4H-SiC (P63mc), Mg on Si's site next to S on C's site, 4H polytype, charge +1, spin 1/2, on the quasi-cubic site of C and the quasi-cubic site of Si, about C1 symmetry, nucleus: C with 4 Si at 1.88 to 1.90 Å, 2.84 Å from the atom with the most spin
functional: r2SCAN on HSE06 geometries
atomic spin population (Voronoi partitioning): 0.089 electrons

baddeleyite-type hafnium(IV) oxide, defect pair of a W atom occupying a Hf lattice site and the O vacancy, charge +1, spin 1/2, on the O site with 4 Hf at a mean 2.20 Å, about C1 symmetry, nucleus: Hf with 6 O at 2.00 to 2.23 Å, 3.48 Å from the atom with the most spin
functional: DFT-HSE06
atomic spin population (Voronoi partitioning): -0.012 electrons
integrated d spin density inside the atomic PAW sphere: -0.001 electrons